Simulation summary

trigonal CaCu2S2 (space group P-3m1) was studied in an optimally tuned hybrid with spin-orbit coupling, where its theoretical band gap E_g equals 2.65 eV.
Within r²SCAN+rVV10, triclinic Ho10AsTe11 (space group P-1) (no spin) (remark: 4f levels left out) is found to have a theoretical band gap E_g of 0.00 eV.
La32PN31 (space group Pm-3m) was studied in r²SCANh, where its theoretical band gap E_g equals 0.77 eV.
Within DD-RSH-CAM with spin-orbit coupling, orthorhombic Sr3Hf2O7 (space group Ccce) is found to have a theoretical band gap E_g of 6.96 eV.